## freestanding ZrO2 membrane with (011) faces and 16 cation layers, derived from the polar oIII polymorph (Pca2_1), uncapped clean surfaces, c-axis polar, sides named for the polarization inherited from the bulk on cutting
r2SCAN+rVV10 results
remark: not checked against measurements; the film left that phase as it relaxed, and what it became depends on the search
half the slab's total excess 2D stress along the 5.27 Å lattice vector (tensile positive): -6.07 N/m
excess in-plane normal force per unit width per face perpendicular to the 5.27 Å cell edge (positive in tension): 12.33 N/m
absolute off-diagonal in-plane component of the excess stress tensor per face, with one axis along the 5.27 Å cell edge: 0.03 N/m